First-principles data

Mg2HfPd2 [Cmmm] by r²SCAN -> formation energy -0.5 eV atom⁻¹